Computed values

DFT-r2SCAN gives a Ge vacancy (VGe) in alpha-quartz GeO₂ [#152] (charge state 0) (remark: such values missed their lab check) an initial-state Ge 2p binding-energy shift from the perfect crystal (one atom 3.6 Å from the defect's centre) of 0.17 eV, an initial-state O 1s binding-energy shift from the perfect crystal (one atom 3.9 Å from the defect's centre) of -0.10 eV, an initial-state O 1s binding-energy shift from the perfect crystal (one atom 4.0 Å from the defect's centre) of 0.01 eV, an initial-state O 1s binding-energy shift from the perfect crystal (one atom 4.1 Å from the defect's centre) of -0.01 eV and an initial-state O 1s binding-energy shift from the perfect crystal (one atom 5.7 Å from the defect's centre) of -0.19 eV. DFT-r2SCAN gives interstitial F next to interstitial H in diamond-cubic Ge [Fd-3m] (at the measured lattice, charge 0) (remark: such values missed their lab check; one k-point can split like atoms by about 0.3 eV) an initial-state Ge 2p binding-energy shift from the perfect crystal (mean over 3 atoms 5.8 Å from the defect's centre) of -0.16 eV. DFT-r2SCAN predicts that an O interstitial defect (Oᵢ) in zinc-blende SiGe (ordered alloy, charge state 0) (remark: such values missed their lab check; one k-point can split like atoms by about 0.3 eV) has an initial-state Ge 2p binding-energy shift from the perfect crystal (one atom 1.8 Å from the defect's centre) of -0.01 eV, an initial-state Ge 2p binding-energy shift from the perfect crystal (one atom 2.9 Å from the defect's centre) of -0.28 eV, an initial-state Ge 2p binding-energy shift from the perfect crystal (mean over 2 atoms 3.3 Å from the defect's centre) of -0.18 eV, an initial-state Ge 2p binding-energy shift from the perfect crystal (mean over 2 atoms 3.7 Å from the defect's centre) of 0.07 eV, an initial-state Ge 2p binding-energy shift from the perfect crystal (one atom 4.1 Å from the defect's centre) of 0.06 eV and an initial-state Ge 2p binding-energy shift from the perfect crystal (mean over 2 atoms 5.0 Å from the defect's centre) of -0.09 eV.